optPBE-vdW run on (11-20) Br6 Hg1 Rb1 Sc1 surface (P312, No. 149), 14.1 Å thick finished: electron affinity χ = 4.7 eV